First-principles data

Np3Pb2S8 (space group C2/m) | r2SCAN+rVV10 | electron density of states mass 11 m_e | effective density of conduction states at 300 K 8.8e+20 per cm³ | distance to the next conduction band of its spin 0.00 eV | hole mass 2.8 m_e | hole density of states mass 3.4 m_e | effective density of valence states at 300 K 1.6e+20 per cm³
Np2ClF6 (space group Immm) | r2SCAN+U | interband ε2 (0.5 eV) 0.02 | interband ε2 (0.75 eV) 0.05 | interband ε2 (1 eV) 0.12 | interband ε2 (1.25 eV) 0.27 | interband ε2 (1.5 eV) 0.02 | interband ε2 (2 eV) 0.05